DFT results

the (111) surface of polar orthorhombic (Pca21) ZrO2, polar axis c, with water at a chemical potential of -1.5 eV from a free molecule's energy at 0 K, lowest termination found, mean of both sides, with OH⁻ added on the polarization's positive face and H⁺ added on its negative one
functional: r2SCAN+rVV10
remark: this method missed its lab check
surface energy: 1.43 J/m²

(100) surface of tetragonal (P42/nmc) HfO2, indexed on the primitive cell, bare, lowest termination found
functional: r2SCAN+rVV10
remark: not checked against measurements
surface energy: 1.73 J/m²

the (112) surface of tetragonal (P42/nmc) Hf0.5Zr0.5O2, indexed on the primitive cell, with water at a chemical potential of -1.5 eV from a free molecule's energy at 0 K, lowest termination found
functional: r2SCAN+rVV10
remark: this method missed its lab check
surface energy: 1.55 J/m²

(001) surface of θ (C2/m) Al2O3, with water at a chemical potential of -1.5 eV from a free molecule's energy at 0 K, lowest termination found
functional: r2SCAN+rVV10
remark: this method missed its lab check
surface energy: 1.24 J/m²

the (110) surface of zinc blende (F-43m) AlN, bare, lowest termination found
functional: r2SCAN+rVV10
remark: not checked against measurements
surface energy: 2.75 J/m²

(010) surface of brookite (Pbca) TiO2, long axis a, bare, lowest termination found
functional: r2SCAN+rVV10
remark: not checked against measurements
surface energy: 1.28 J/m²